Relaxed structures from a DFT study of an As vacancy near the interface of pseudomorphic In0.5Al0.5As on In0.5Ga0.5As(001)

They can include metastable forms and reference structures, such as a clean host or a free molecule. Learned potentials proposed many of the starting structures, and made any amorphous part.

A periodic cell (Al24As95Ga24In48, charge -4, net moment 1 μB), relaxed in r2SCAN:
191
Lattice="11.8138 0 0 0 11.8138 0 0 0 35.1779" pbc="T T T"
As 4.301 1.421 0.678
As 10.214 1.411 0.67
As 1.598 4.377 0.678
As 7.499 4.392 0.674
As 4.307 7.318 0.67
As 10.212 7.329 0.679
As 1.59 10.297 0.674
As 7.501 10.293 0.677
Ga 2.952 2.91 2.143
Ga 8.861 2.908 2.124
In 5.905 5.864 2.15
In 11.812 5.856 2.146
Ga 2.954 8.815 2.124
Ga 8.858 8.818 2.139
In 5.902 11.768 2.148
In 11.811 11.77 2.15
As 1.58 1.45 3.622
As 7.489 1.452 3.615
As 4.303 4.391 3.624
As 10.205 4.383 3.613
As 1.583 7.357 3.614
As 7.487 7.358 3.621
As 4.298 10.291 3.614
As 10.208 10.298 3.623
In 5.903 2.928 5.101
In 11.809 2.935 5.096
Ga 2.947 5.89 5.077
Ga 8.861 5.886 5.071
In 5.903 8.842 5.096
In 11.809 8.834 5.098
Ga 2.954 11.793 5.072
Ga 8.853 11.797 5.077
As 4.295 1.455 6.56
As 10.204 1.46 6.561
As 1.577 4.433 6.56
As 7.485 4.433 6.557
As 4.298 7.367 6.56
As 10.202 7.361 6.559
As 1.577 10.339 6.557
As 7.483 10.34 6.56
In 5.902 0.009 8.041
In 11.808 0.006 8.047
Ga 2.954 2.966 8.021
Ga 8.853 2.965 8.021
In 5.901 5.912 8.046
In 11.809 5.916 8.041
Ga 2.946 8.873 8.02
Ga 8.861 8.873 8.02
As 1.577 1.509 9.504
As 7.483 1.508 9.502
As 4.294 4.444 9.51
As 10.201 4.443 9.503
As 1.576 7.418 9.501
As 7.485 7.416 9.502
As 4.296 10.35 9.504
As 10.201 10.35 9.51
Ga 2.944 0.038 10.97
Ga 8.858 0.046 10.971
In 5.9 2.989 10.989
In 11.803 2.988 10.991
Ga 8.85 5.944 10.97
Ga 2.95 5.956 10.969
In 5.898 8.894 10.991
In 11.809 8.897 10.99
As 4.294 1.515 12.448
As 1.569 4.499 12.438
As 7.481 4.485 12.449
As 10.203 7.42 12.447
As 7.482 10.398 12.441
As 10.2 1.519 12.456
As 4.293 7.428 12.456
As 1.576 10.393 12.45
In 5.894 0.055 13.941
In 11.802 0.059 13.94
Ga 2.931 3.022 13.901
Ga 8.849 3.018 13.923
In 5.891 5.963 13.939
In 11.798 5.966 13.948
Ga 2.944 8.927 13.924
Ga 8.846 8.922 13.908
As 1.567 1.573 15.378
As 7.476 1.557 15.389
As 4.276 4.488 15.381
As 10.196 4.486 15.399
As 1.571 7.469 15.394
As 7.48 7.463 15.379
As 4.287 10.402 15.4
As 10.197 10.391 15.385
Ga 2.928 0.103 16.854
Ga 8.844 0.075 16.858
In 5.867 3.027 16.88
In 11.79 3.025 16.903
Ga 2.922 5.976 16.867
Ga 8.835 5.986 16.861
In 5.886 8.925 16.882
In 11.796 8.945 16.898
As 10.187 1.535 18.343
As 4.272 1.556 18.348
As 1.571 4.512 18.348
As 7.447 4.529 18.313
As 4.277 7.45 18.328
As 10.203 7.439 18.325
As 7.476 10.426 18.319
As 1.551 10.49 18.32
Al 2.91 8.985 19.746
In 5.877 0.078 19.826
Al 2.903 3.022 19.849
Al 8.806 3.042 19.776
Al 8.842 8.935 19.774
In 11.803 0.131 19.906
In 5.846 5.967 19.855
In 11.773 5.963 19.864
As 10.135 4.47 21.244
As 7.487 7.472 21.227
As 1.554 7.56 21.192
As 7.462 1.574 21.264
As 4.217 4.519 21.319
As 4.264 10.411 21.255
As 10.186 10.383 21.257
As 1.516 1.664 21.386
Al 2.891 0.076 22.733
Al 8.835 0.06 22.71
Al 8.876 6.022 22.729
Al 2.845 6.114 22.739
In 5.928 8.963 22.721
In 5.841 3.026 22.781
In 11.692 8.835 22.808
In 11.771 3.271 23
As 4.382 7.451 24.139
As 4.231 1.533 24.236
As 10.184 1.48 24.162
As 7.538 4.452 24.164
As 1.597 10.329 24.167
As 7.531 10.391 24.18
As 10.343 7.19 24.301
In 1.468 4.917 24.681
Al 8.918 8.773 25.522
In 5.882 0.017 25.635
In 11.801 0.002 25.617
In 5.906 5.89 25.62
Al 2.94 8.789 25.633
Al 8.924 2.989 25.675
Al 2.884 2.973 25.83
As 10.413 4.556 26.848
As 1.572 7.075 26.793
As 7.551 1.439 27.088
As 7.547 7.351 27.067
As 10.237 10.248 27.054
As 4.308 10.287 27.082
As 1.583 1.379 27.198
As 4.427 4.363 27.181
In 0.069 8.624 28.328
In 11.728 2.988 28.447
Al 8.961 5.784 28.406
Al 2.964 5.887 28.454
In 5.928 8.8 28.513
Al 8.897 11.74 28.508
In 6.004 2.885 28.609
Al 2.947 11.702 28.573
As 10.233 7.307 29.941
As 4.316 1.403 30.01
As 10.23 1.421 29.987
As 1.615 4.38 29.953
As 7.603 4.399 30.018
As 4.316 7.323 29.992
As 1.579 10.163 29.951
As 7.525 10.286 29.996
Al 2.947 2.903 31.417
In 0.016 5.845 31.41
In 5.931 5.841 31.426
Al 2.96 8.779 31.446
Al 8.892 8.785 31.405
In 0.018 11.714 31.388
Al 8.896 2.887 31.459
In 5.919 11.75 31.461
As 1.602 1.403 32.893
As 7.516 1.426 32.936
As 4.308 4.367 32.908
As 10.24 4.374 32.933
As 1.601 7.316 32.931
As 7.526 7.333 32.911
As 4.304 10.268 32.929
As 10.217 10.27 32.905
In 0.015 2.88 34.375
In 5.903 2.902 34.383
Al 2.958 5.841 34.37
Al 8.869 5.852 34.369
In 0.001 8.805 34.377
In 5.917 8.796 34.379
Al 8.868 11.748 34.367
Al 2.952 11.76 34.368

A periodic cell (Al24As95Ga24In48, charge -4, net moment 1 μB), relaxed in r2SCAN:
191
Lattice="11.8138 0 0 0 11.8138 0 0 0 35.1779" pbc="T T T"
As 4.302 1.459 0.666
As 10.207 1.451 0.662
As 1.591 4.43 0.663
As 7.495 4.431 0.667
As 4.301 7.36 0.662
As 10.209 7.364 0.667
As 1.588 10.338 0.667
As 7.496 10.337 0.664
Ga 2.946 2.946 2.128
Ga 8.855 2.941 2.124
In 5.899 5.898 2.144
In 11.806 5.894 2.146
Ga 2.949 8.85 2.124
Ga 8.853 8.851 2.128
In 5.899 11.803 2.146
In 11.805 11.804 2.144
As 1.585 1.475 3.614
As 7.493 1.475 3.615
As 4.305 4.413 3.616
As 10.21 4.408 3.612
As 1.587 7.381 3.614
As 7.492 7.381 3.614
As 4.303 10.316 3.612
As 10.211 10.32 3.616
In 5.902 2.946 5.1
In 11.812 2.951 5.096
Ga 2.949 5.903 5.076
Ga 8.861 5.902 5.07
In 5.904 8.857 5.096
In 11.81 8.852 5.099
Ga 2.953 11.809 5.07
Ga 8.855 11.809 5.077
As 4.307 1.459 6.559
As 10.217 1.463 6.559
As 1.588 4.436 6.561
As 7.496 4.438 6.557
As 4.31 7.37 6.559
As 10.214 7.365 6.558
As 1.588 10.345 6.557
As 7.495 10.343 6.56
In 5.909 0.003 8.046
Ga 2.959 2.957 8.024
Ga 8.862 2.958 8.023
In 0.002 5.91 8.046
In 5.908 5.907 8.05
Ga 2.953 8.864 8.022
Ga 8.866 8.864 8.024
In 0.002 0.001 8.05
As 1.595 1.49 9.51
As 7.502 1.491 9.506
As 4.312 4.423 9.512
As 10.22 4.424 9.509
As 1.595 7.398 9.507
As 7.502 7.398 9.509
As 4.313 10.329 9.508
As 10.218 10.33 9.511
Ga 2.957 0.005 10.979
Ga 8.868 0.013 10.979
In 0.005 2.962 11.002
In 5.913 2.961 10.997
Ga 2.961 5.918 10.979
Ga 8.863 5.914 10.979
In 0.005 8.869 10.996
In 5.91 8.867 11.002
As 4.318 1.473 12.455
As 10.224 1.477 12.462
As 7.503 4.446 12.458
As 1.597 4.452 12.457
As 4.317 7.382 12.463
As 10.223 7.382 12.456
As 1.596 10.351 12.459
As 7.503 10.357 12.457
Ga 2.956 2.96 13.924
Ga 8.871 2.969 13.929
Ga 2.958 8.867 13.931
Ga 8.864 8.871 13.927
In 0.008 0.012 13.953
In 5.909 0.007 13.957
In 0.005 5.921 13.956
In 5.912 5.914 13.956
As 1.604 1.493 15.402
As 7.506 1.502 15.397
As 4.311 4.425 15.399
As 10.227 4.429 15.403
As 1.595 7.411 15.41
As 7.508 7.403 15.402
As 4.311 10.33 15.405
As 10.227 10.333 15.4
Ga 8.873 0.016 16.867
In 0.019 2.97 16.901
In 5.911 2.965 16.905
Ga 2.944 5.902 16.88
Ga 8.87 5.918 16.881
In 0.007 8.884 16.925
In 5.898 8.854 16.902
Ga 2.949 11.804 16.89
As 4.308 1.466 18.341
As 10.234 1.476 18.336
As 7.505 4.458 18.347
As 4.293 7.371 18.347
As 7.507 10.355 18.323
As 1.596 4.45 18.365
As 10.237 7.369 18.355
As 1.596 10.358 18.394
Al 2.96 2.943 19.834
Al 8.897 2.982 19.805
Al 8.866 8.869 19.787
In 5.903 11.805 19.83
In 0.024 0.07 19.899
In 0.008 5.918 19.911
In 5.867 5.889 19.859
Al 2.898 8.787 19.865
As 7.547 1.473 21.229
As 7.494 7.411 21.24
As 4.286 10.309 21.249
As 4.268 4.413 21.305
As 10.247 4.375 21.317
As 10.231 10.316 21.258
As 1.564 1.602 21.369
As 1.686 7.248 21.409
Al 2.951 0.025 22.688
Al 8.903 0.015 22.715
In 5.921 2.927 22.689
Al 8.871 5.916 22.678
In 0.02 8.797 22.718
In 5.879 8.841 22.754
In 0.261 3.339 23.124
Al 2.812 5.454 23.171
As 10.254 1.532 24.103
As 4.271 7.324 24.148
As 7.52 10.353 24.15
As 4.286 1.497 24.151
As 7.502 4.444 24.154
As 10.241 7.318 24.187
As 1.6 10.348 24.156
Al 2.868 3.382 25.16
In 0.249 5.534 25.209
In 5.888 0.014 25.601
In 0.021 0.079 25.603
Al 8.883 2.949 25.589
In 5.91 5.936 25.634
Al 2.948 8.822 25.59
Al 8.896 8.853 25.58
As 1.694 1.641 26.904
As 1.55 7.274 26.943
As 4.285 4.417 27.026
As 10.251 4.471 26.991
As 10.237 10.347 27.047
As 7.507 1.482 27.065
As 7.534 7.413 27.078
As 4.28 10.335 27.056
Al 2.908 0.072 28.419
In 0.01 2.95 28.419
In 0.021 8.797 28.435
In 5.885 2.967 28.491
Al 2.951 5.914 28.452
Al 8.893 5.892 28.474
In 5.895 8.871 28.509
Al 8.868 11.811 28.496
As 1.599 10.34 29.917
As 4.287 1.469 29.966
As 10.228 1.482 29.958
As 1.597 4.43 29.952
As 7.517 4.434 29.968
As 4.291 7.376 29.973
As 10.218 7.376 29.972
As 7.508 10.345 29.985
In 5.89 0.004 31.429
Al 8.864 2.949 31.412
Al 2.938 2.955 31.407
In 0.005 5.894 31.422
In 5.901 5.898 31.422
Al 8.861 8.85 31.419
Al 2.94 8.873 31.401
In -0.001 11.793 31.402
As 1.593 1.469 32.896
As 7.505 1.48 32.904
As 4.293 4.416 32.902
As 10.21 4.418 32.908
As 1.599 7.39 32.901
As 7.503 7.381 32.906
As 4.293 10.327 32.906
As 10.208 10.324 32.901
In 5.898 2.949 34.371
In 11.808 2.938 34.371
Al 2.945 5.901 34.353
Al 8.854 5.897 34.361
In 5.897 8.851 34.372
In 11.806 8.852 34.372
Al 2.942 11.809 34.359
Al 8.853 11.803 34.354

A periodic cell (Al24As95Ga24In48, charge -4, net moment 1 μB), relaxed in r2SCAN:
191
Lattice="11.8138 0 0 0 11.8138 0 0 0 35.1779" pbc="T T T"
As 1.603 4.45 0.645
As 7.507 10.356 0.649
As 4.317 1.467 0.651
As 10.219 1.47 0.665
As 7.509 4.441 0.665
As 4.315 7.38 0.666
As 10.224 7.374 0.651
As 1.601 10.348 0.665
In 0.002 0.001 2.147
In 5.911 0.003 2.132
Ga 2.958 2.958 2.107
Ga 8.863 2.954 2.131
In 0.006 5.909 2.13
In 5.911 5.908 2.148
Ga 2.957 8.863 2.131
Ga 8.865 8.864 2.109
As 1.602 1.492 3.606
As 7.501 1.481 3.615
As 4.311 4.418 3.609
As 10.226 4.428 3.611
As 1.595 7.388 3.614
As 7.509 7.398 3.607
As 4.319 10.335 3.612
As 10.218 10.325 3.61
Ga 2.95 0.002 5.071
Ga 8.869 -0.001 5.073
In 0.001 2.948 5.094
In 5.91 2.958 5.096
Ga 2.962 5.906 5.073
Ga 8.858 5.908 5.071
In 0.004 8.864 5.096
In 5.907 8.855 5.095
As 4.316 1.465 6.557
As 10.222 1.464 6.559
As 1.594 4.438 6.558
As 7.503 4.442 6.559
As 4.314 7.37 6.56
As 10.223 7.372 6.558
As 1.596 10.349 6.559
As 7.5 10.346 6.557
In 0.001 -0.001 8.044
Ga 2.955 2.951 8.026
Ga 8.864 2.954 8.027
In 5.908 5.905 8.044
Ga 2.956 8.86 8.027
Ga 8.862 8.859 8.025
In 0.002 5.905 8.055
In 5.909 11.812 8.055
As 1.594 1.484 9.512
As 7.506 1.484 9.514
As 4.314 4.418 9.51
As 10.22 4.419 9.519
As 1.599 7.39 9.515
As 7.5 7.392 9.51
As 4.313 10.325 9.517
As 10.22 10.326 9.509
Ga 2.961 0.003 10.985
In 5.906 2.946 11.001
In 0.006 2.954 11.009
Ga 2.947 5.895 10.988
Ga 8.866 5.912 10.984
In 5.91 8.859 11.008
In 11.811 8.855 11.001
Ga 8.855 11.804 10.988
As 4.316 1.465 12.469
As 10.221 1.46 12.46
As 1.593 4.433 12.481
As 7.5 4.439 12.455
As 4.314 7.365 12.46
As 10.218 7.377 12.47
As 1.593 10.344 12.456
As 7.499 10.339 12.477
Ga 2.959 2.943 13.945
Ga 8.863 2.953 13.931
Ga 2.949 8.85 13.931
Ga 8.86 8.856 13.947
In 5.906 5.898 13.963
In 11.806 5.907 13.967
In 0.002 11.808 13.962
In 5.903 11.808 13.969
As 1.6 1.476 15.413
As 7.502 1.491 15.405
As 4.317 4.406 15.417
As 10.212 4.415 15.413
As 1.589 7.393 15.412
As 7.503 7.382 15.416
As 4.303 10.314 15.408
As 10.224 10.318 15.416
Ga 8.872 0.01 16.878
In 0.015 2.961 16.909
In 5.922 2.952 16.933
Ga 2.938 5.885 16.885
Ga 8.851 5.894 16.909
In 5.89 8.839 16.908
In 0 8.856 16.936
Ga 2.942 11.788 16.901
As 10.228 1.478 18.345
As 4.284 7.351 18.345
As 7.501 10.344 18.321
As 4.296 1.463 18.351
As 1.59 4.441 18.375
As 7.5 4.442 18.402
As 10.239 7.333 18.372
As 1.587 10.339 18.396
Al 8.855 8.845 19.778
In 5.898 11.8 19.828
In 0.019 0.062 19.887
Al 2.948 2.94 19.861
Al 8.936 2.989 19.856
In 5.811 5.859 19.895
Al 2.892 8.766 19.856
In 0.01 5.888 19.956
As 7.534 1.482 21.225
As 7.489 7.374 21.226
As 4.296 10.272 21.229
As 10.208 10.319 21.23
As 1.557 1.569 21.369
As 10.33 4.314 21.422
As 4.183 4.436 21.385
As 1.684 7.26 21.423
In 5.905 2.939 22.682
Al 8.876 5.892 22.673
In 5.902 8.831 22.742
In 11.812 8.82 22.695
Al 2.953 11.791 22.658
Al 8.87 11.811 22.697
In 0.324 3.137 23.335
Al 2.786 5.559 23.369
As 4.335 1.409 24.104
As 10.193 1.454 24.142
As 10.161 7.39 24.146
As 7.506 10.358 24.147
As 7.495 4.439 24.153
As 4.31 7.381 24.201
As 1.594 10.338 24.155
Al 2.874 3.226 25.016
In 0.337 5.785 24.971
In 0.011 0.04 25.624
In 5.92 0.017 25.62
Al 8.902 2.974 25.594
Al 2.956 8.857 25.628
Al 8.865 8.876 25.582
In 5.909 5.917 25.654
As 1.698 1.62 26.887
As 10.358 4.544 26.865
As 4.224 4.381 26.957
As 1.548 7.31 26.96
As 7.516 1.516 27.076
As 7.539 7.408 27.078
As 10.222 10.333 27.07
As 4.304 10.36 27.08
Al 2.925 0.092 28.427
In 0.023 2.99 28.362
Al 2.949 5.906 28.422
Al 8.955 5.888 28.415
Al 8.873 0.018 28.498
In 5.856 2.995 28.468
In 0.026 8.809 28.46
In 5.91 8.87 28.515
As 10.252 1.514 29.926
As 1.606 4.434 29.941
As 7.539 4.45 29.914
As 1.608 10.366 29.916
As 4.296 1.489 29.975
As 4.295 7.369 29.952
As 10.223 7.373 29.973
As 7.52 10.356 29.985
In 0.01 0.013 31.39
In 5.903 0.016 31.426
Al 2.948 2.974 31.41
Al 8.873 2.966 31.377
In 0.02 5.9 31.414
In 5.933 5.911 31.391
Al 2.954 8.881 31.379
Al 8.874 8.86 31.417
As 1.604 1.486 32.899
As 7.524 1.501 32.885
As 4.32 4.441 32.891
As 10.214 4.425 32.891
As 1.614 7.407 32.885
As 7.514 7.391 32.902
As 4.302 10.332 32.893
As 10.225 10.348 32.892
Al 8.864 0.011 34.344
Al 2.963 5.923 34.342
Al 2.956 0.002 34.35
In -0.001 2.956 34.364
In 5.914 2.96 34.36
Al 8.869 5.904 34.351
In 0.007 8.865 34.359
In 5.907 8.866 34.363

A periodic cell (Al24As95Ga24In48, charge -3), relaxed in r2SCAN:
191
Lattice="11.8138 0 0 0 11.8138 0 0 0 35.1779" pbc="T T T"
As 4.304 1.482 0.683
As 10.214 1.479 0.678
As 1.596 4.442 0.68
As 7.503 4.442 0.68
As 4.306 7.387 0.679
As 10.213 7.383 0.684
As 7.503 10.349 0.682
As 1.596 10.351 0.679
In 5.902 0.005 2.148
In 11.809 0.005 2.147
Ga 2.949 2.961 2.141
Ga 8.857 2.957 2.138
In 5.902 5.912 2.147
In 11.809 5.908 2.15
Ga 2.95 8.867 2.139
Ga 8.856 8.864 2.14
As 1.59 1.485 3.622
As 7.497 1.485 3.621
As 4.311 4.43 3.623
As 10.216 4.427 3.623
As 1.591 7.391 3.62
As 7.497 7.391 3.622
As 4.31 10.335 3.622
As 10.217 10.335 3.622
Ga 2.948 0.001 5.081
Ga 8.856 0.001 5.082
In 5.903 2.955 5.098
In 11.809 2.953 5.099
Ga 2.949 5.909 5.083
Ga 8.855 5.907 5.082
In 5.902 8.861 5.099
In 11.81 8.861 5.097
As 4.309 1.468 6.56
As 10.215 1.468 6.563
As 1.591 4.438 6.561
As 7.497 4.438 6.561
As 4.309 7.376 6.563
As 10.216 7.375 6.56
As 1.59 10.344 6.561
As 7.497 10.344 6.562
Ga 2.949 2.95 8.026
Ga 8.854 2.951 8.027
In 5.902 5.904 8.047
In 11.809 5.905 8.046
Ga 2.947 8.858 8.027
Ga 8.856 8.857 8.026
In 5.901 11.811 8.046
In 11.809 11.81 8.047
As 1.591 1.482 9.502
As 7.496 1.483 9.502
As 4.31 4.414 9.501
As 10.214 4.418 9.501
As 1.59 7.388 9.503
As 7.498 7.389 9.502
As 4.309 10.323 9.502
As 10.216 10.322 9.502
In 5.901 2.946 10.998
In 11.808 2.95 10.993
Ga 2.948 5.897 10.97
Ga 8.856 5.902 10.974
In 5.901 8.854 10.995
In 11.808 8.853 10.996
Ga 2.948 11.806 10.973
Ga 8.855 11.807 10.971
As 4.308 1.456 12.445
As 10.217 1.457 12.438
As 1.589 4.433 12.442
As 7.497 4.434 12.444
As 4.309 7.36 12.439
As 10.217 7.363 12.446
As 1.591 10.339 12.444
As 7.496 10.342 12.442
Ga 2.942 2.938 13.919
Ga 8.86 2.944 13.915
In 0.002 5.9 13.947
In 5.901 5.897 13.946
Ga 2.948 8.842 13.916
Ga 8.855 8.853 13.917
In 5.901 11.803 13.947
In 11.811 11.809 13.942
As 1.594 1.468 15.393
As 7.499 1.484 15.38
As 4.295 4.41 15.377
As 10.227 4.4 15.379
As 1.59 7.392 15.394
As 7.498 7.388 15.384
As 4.309 10.3 15.38
As 10.218 10.316 15.379
In 0.005 2.942 16.9
In 5.893 2.949 16.878
Ga 2.94 5.888 16.874
Ga 8.868 5.896 16.852
In 5.897 8.84 16.899
In 0 8.87 16.904
Ga 2.945 11.766 16.871
Ga 8.863 11.808 16.855
As 4.314 1.425 18.301
As 10.225 1.438 18.328
As 1.589 4.433 18.343
As 7.497 4.44 18.297
As 4.298 7.356 18.339
As 10.22 7.367 18.319
As 7.505 10.341 18.317
As 1.592 10.329 18.377
Al 2.96 2.898 19.783
Al 8.859 2.953 19.767
In 5.92 5.901 19.832
Al 8.869 8.862 19.794
In 5.905 11.793 19.833
In 0.021 0.029 19.898
In 11.804 5.918 19.868
Al 2.915 8.782 19.866
As 7.545 1.456 21.238
As 4.339 4.358 21.196
As 10.175 4.399 21.225
As 1.552 1.59 21.324
As 7.504 7.42 21.263
As 4.278 10.324 21.261
As 10.243 10.282 21.283
As 1.678 7.23 21.376
Al 8.938 0.03 22.737
Al 2.935 0.06 22.697
In 5.915 2.912 22.708
Al 8.898 5.918 22.697
In 0.027 8.75 22.763
In 5.87 8.851 22.769
In 0.305 3.516 22.914
Al 2.855 5.371 22.971
As 10.326 1.615 24.044
As 4.241 7.286 24.102
As 4.185 1.609 24.187
As 7.505 4.444 24.15
As 1.602 10.354 24.153
As 7.532 10.355 24.161
As 10.358 7.185 24.264
Al 2.79 3.613 25.315
In 0.355 5.242 25.488
In 5.84 0.049 25.571
In 0.032 0.124 25.58
Al 8.891 2.937 25.571
In 5.917 5.959 25.611
Al 2.944 8.805 25.572
Al 8.951 8.819 25.567
As 1.695 1.657 26.939
As 7.501 1.472 27.044
As 1.55 7.288 26.964
As 4.271 10.336 27.04
As 10.252 10.37 27.026
As 10.169 4.421 27.091
As 4.339 4.485 27.096
As 7.54 7.428 27.072
Al 2.909 0.072 28.425
In 0.027 8.83 28.43
In 11.81 2.924 28.472
In 5.917 2.964 28.501
Al 8.86 5.916 28.515
Al 2.964 5.967 28.491
In 5.901 8.894 28.496
Al 8.866 11.809 28.485
As 1.604 10.353 29.936
As 4.292 1.483 29.969
As 10.206 1.468 29.991
As 1.601 4.447 29.961
As 7.508 4.444 30.008
As 4.308 7.418 30.004
As 10.223 7.405 29.98
As 7.512 10.354 29.991
In 5.896 0.02 31.427
Al 2.942 2.971 31.414
Al 8.866 2.96 31.437
In 0.009 5.914 31.42
In 5.894 5.915 31.444
Al 2.948 8.899 31.424
Al 8.864 8.867 31.433
In 0 11.797 31.417
As 1.597 1.481 32.906
As 7.505 1.488 32.925
As 4.29 4.434 32.926
As 10.219 4.44 32.922
As 1.603 7.404 32.914
As 7.508 7.394 32.924
As 10.211 10.339 32.928
As 4.304 10.354 32.927
Al 2.948 0.016 34.372
Al 8.857 0.007 34.374
In 0.003 2.957 34.373
In 5.901 2.963 34.378
Al 2.945 5.92 34.372
Al 8.861 5.913 34.373
In 5.904 8.87 34.377
In 11.812 8.863 34.381

A periodic cell (Al24As95Ga24In48, charge -3), relaxed in r2SCAN:
191
Lattice="11.8138 0 0 0 11.8138 0 0 0 35.1779" pbc="T T T"
As 4.317 1.48 0.663
As 10.219 1.477 0.671
As 1.607 4.444 0.657
As 7.512 4.442 0.669
As 4.316 7.386 0.672
As 10.224 7.388 0.664
As 1.605 10.35 0.669
As 7.512 10.35 0.662
In 0.004 0.004 2.14
In 5.912 0.006 2.135
Ga 2.959 2.962 2.125
Ga 8.864 2.958 2.132
In 0.008 5.912 2.132
In 5.913 5.912 2.141
Ga 2.958 8.867 2.132
Ga 8.866 8.867 2.127
As 1.6 1.488 3.613
As 7.504 1.485 3.616
As 4.318 4.429 3.615
As 10.227 4.431 3.613
As 1.598 7.392 3.615
As 7.507 7.394 3.614
As 4.319 10.338 3.615
As 10.224 10.335 3.616
Ga 2.956 0.004 5.078
Ga 8.863 0.002 5.079
In 0.004 2.956 5.093
In 5.909 2.955 5.096
Ga 2.956 5.909 5.079
Ga 8.865 5.91 5.078
In 0.003 8.862 5.096
In 5.91 8.862 5.094
As 4.316 1.47 6.562
As 10.224 1.471 6.56
As 1.597 4.439 6.562
As 7.505 4.44 6.561
As 4.316 7.377 6.561
As 10.223 7.376 6.563
As 1.597 10.347 6.561
As 7.503 10.346 6.561
Ga 2.954 2.952 8.031
Ga 8.863 2.953 8.03
In 5.907 5.905 8.05
Ga 2.954 8.858 8.03
Ga 8.861 8.859 8.031
In 0.001 -0.001 8.05
In 0.001 5.904 8.051
In 5.908 11.812 8.051
As 1.594 1.484 9.51
As 7.503 1.484 9.508
As 4.314 4.417 9.509
As 10.222 4.417 9.51
As 1.595 7.391 9.509
As 7.5 7.392 9.508
As 4.314 10.323 9.508
As 10.22 10.326 9.508
In 5.907 2.947 11.004
In 0.002 2.95 11.01
Ga 2.951 5.9 10.984
Ga 8.858 5.903 10.981
In 5.906 8.855 11.009
In 11.812 8.856 11.004
Ga 2.953 11.807 10.981
Ga 8.859 11.809 10.984
As 4.314 1.457 12.453
As 10.22 1.458 12.457
As 1.593 4.438 12.464
As 7.5 4.437 12.454
As 4.312 7.363 12.457
As 10.216 7.368 12.454
As 1.593 10.342 12.454
As 7.499 10.344 12.46
Ga 2.956 2.94 13.935
Ga 8.86 2.95 13.933
Ga 2.946 8.847 13.934
Ga 8.856 8.852 13.938
In 5.903 5.894 13.964
In 11.804 5.904 13.964
In -0.001 11.805 13.963
In 5.901 11.805 13.966
As 1.596 1.477 15.403
As 7.498 1.488 15.4
As 4.315 4.398 15.408
As 10.212 4.41 15.407
As 1.585 7.39 15.407
As 7.5 7.383 15.406
As 4.303 10.31 15.402
As 10.222 10.31 15.406
Ga 8.867 0.002 16.872
In 5.919 2.947 16.934
In 0.014 2.959 16.91
Ga 2.934 5.877 16.88
Ga 8.85 5.894 16.902
In 5.889 8.836 16.911
In 11.811 8.853 16.937
Ga 2.942 11.788 16.894
As 4.294 1.458 18.345
As 10.225 1.47 18.334
As 4.281 7.344 18.335
As 7.498 10.342 18.317
As 1.589 4.438 18.371
As 7.499 4.444 18.391
As 10.236 7.328 18.365
As 1.586 10.341 18.386
Al 8.934 2.986 19.849
Al 8.853 8.841 19.776
In 5.897 11.798 19.829
In 0.017 0.06 19.886
Al 2.947 2.936 19.859
In 5.811 5.858 19.893
Al 2.891 8.763 19.85
In 0.009 5.887 19.956
As 7.533 1.482 21.22
As 7.488 7.372 21.222
As 4.295 10.267 21.224
As 10.208 10.316 21.225
As 1.558 1.567 21.366
As 10.33 4.31 21.416
As 4.184 4.431 21.38
As 1.684 7.26 21.418
In 5.905 2.937 22.683
Al 8.875 5.888 22.67
In 5.901 8.828 22.741
In 11.812 8.819 22.694
Al 2.953 11.787 22.656
Al 8.87 11.81 22.693
In 0.322 3.134 23.332
Al 2.788 5.552 23.369
As 4.335 1.405 24.102
As 10.192 1.454 24.141
As 10.16 7.388 24.142
As 7.506 10.355 24.145
As 7.495 4.438 24.152
As 4.308 7.379 24.2
As 1.594 10.336 24.154
Al 2.881 3.223 25.02
In 0.334 5.787 24.973
In 0.01 0.039 25.623
In 5.923 0.015 25.62
Al 8.902 2.974 25.595
Al 2.956 8.857 25.627
Al 8.866 8.875 25.582
In 5.91 5.918 25.652
As 1.698 1.62 26.887
As 10.358 4.545 26.866
As 4.226 4.383 26.96
As 1.55 7.31 26.962
As 7.517 1.515 27.077
As 7.539 7.408 27.08
As 10.223 10.334 27.072
As 4.305 10.361 27.08
Al 2.926 0.093 28.427
In 0.023 2.991 28.362
Al 2.95 5.908 28.425
Al 8.955 5.888 28.417
Al 8.874 0.02 28.5
In 5.858 2.994 28.468
In 0.027 8.81 28.46
In 5.91 8.871 28.515
As 10.252 1.519 29.933
As 1.607 4.434 29.944
As 7.541 4.448 29.921
As 1.611 10.364 29.922
As 4.296 1.491 29.978
As 4.295 7.373 29.958
As 10.223 7.376 29.976
As 7.522 10.356 29.988
In 0.012 0.015 31.387
In 5.905 0.018 31.422
Al 2.95 2.976 31.412
Al 8.875 2.969 31.387
In 0.022 5.903 31.411
In 5.935 5.914 31.389
Al 2.956 8.884 31.39
Al 8.876 8.863 31.419
As 1.606 1.488 32.903
As 7.523 1.498 32.896
As 4.322 4.446 32.896
As 10.219 4.435 32.903
As 1.614 7.404 32.896
As 7.516 7.393 32.907
As 4.307 10.342 32.904
As 10.227 10.352 32.897
Al 2.967 5.923 34.35
Al 2.956 0.01 34.357
Al 8.868 0.011 34.351
In 0.002 2.958 34.363
In 5.915 2.965 34.358
Al 8.869 5.912 34.358
In 0.009 8.871 34.358
In 5.91 8.867 34.362
